Computed values

[DFT-PBEsol] As2PTlZn3 (space group P-6m2, No. 187), (0001) biaxial strain, ε∥ = +1%, ε⊥ = 0 (remark: doubtful): mean biaxial stress (tension positive) = 1.412 GPa
[DFT-PBE] K2NbO6Ta (space group Fm-3m, No. 225): V/N = 13.1 Å³/atom
[DFT-PBE] Pt6STe5 (space group Cm), +3.6% shear strain between [100] and [010]: mean density of states in a window of roughly ±0.4 eV centred on EF = 0.467 states/eV per atom
[DFT-r2SCAN] HfZrGe2O8 (space group C2/m): V/N = 11.3 Å³/atom